DFT results

[GGA-PBEsol] AgF₆Li₂ (space group P-42₁m, No. 113): formation energy = -1.70 eV per atom
[SevenNet-0 (machine-learned potential)] SnYZn (space group Ima2, No. 46) (remark: doubtful: it relaxed to a cell whose proportions differ from the given one's by over 8%): formation energy = -0.54 eV per atom